{"formula": "cubic ZrC(001) surface", "case": "9.3 Å film", "xc": "PBEsol", "surface energy γ [J m-2]": 1.84, "observed": "ZrC (Fm-3m): mean surface energy = 0.9 J/m²"}
{"formula": "orthorhombic MgSiN₂(010) surface", "case": "9.7 Å film", "xc": "PBE+D3(BJ)", "remark": "doubtful: it includes the strain energy of another functional's geometry", "surface energy γ [J m-2]": 2.42}